First-principles data

We ran DFT (r2SCAN) on a neutral vacant N site in hexagonal ZnZr₄N₃ (No. 194) (nitrogen-rich environment) and found that its defect formation enthalpy ΔHf is 3.6 eV. We ran DFT (r2SCAN) on a neutral vacant O site in weberite-type Cd₂Sb₂O₇ (oxygen-rich environment) and found that its defect formation enthalpy ΔHf is 3.3 eV. When a neutral vacant Ag site in monoclinic Ag₂HgGeTeS₃ (No. 8) (silver-rich environment) is calculated with r2SCAN+rVV10, the defect formation enthalpy ΔHf is 0.3 eV. We ran DFT (r2SCAN) on a neutral vacant O site in zircon-type HfSiO₄ (oxygen-rich environment) and found that its defect formation enthalpy ΔHf is 6.2 eV. When a neutral Fe vacancy in FeCoPd6 (P4/mmm) (Fe-rich) is calculated with DFT (r2SCAN), the defect formation enthalpy ΔHf is 1.6 eV. We ran DFT (r2SCAN) on a neutral vacant S site in rhombohedral RhSn₆Ir₃S₆ (No. 148) (sulfur-rich environment) and found that its defect formation enthalpy ΔHf is 3.4 eV. We ran DFT (r2SCAN) on a neutral vacant Fe site in tetragonal Fe₃Pt₂ (No. 139) (iron-rich environment) and found that its defect formation enthalpy ΔHf is 1.3 eV. We ran r2SCAN+U on a neutral vacant O site in galaxite (MnAl₂O₄) (oxygen-rich environment) and found that its defect formation enthalpy ΔHf is 6.6 eV. We ran DFT (r2SCAN) on a neutral vacant Ca site in orthorhombic CaPtIn₂ (No. 63) (calcium-rich environment) and found that its defect formation enthalpy ΔHf is 2.6 eV. We ran DFT (r2SCAN) on a neutral vacant N site in orthorhombic ordered Hf₀.₅Ti₁.₅N (No. 38) (nitrogen-rich environment) and found that its defect formation enthalpy ΔHf is 4.3 eV. When a neutral vacant Sn site in hexagonal Pt₂Sn₃ (No. 194) (tin-rich environment) is calculated with DFT (r2SCAN), the defect formation enthalpy ΔHf is 1.2 eV. When a neutral O vacancy in Ba2SrTeO6 (R-3) (O-rich) is calculated with hybrid DFT (HSE06), the defect formation enthalpy ΔHf is 3.8 eV.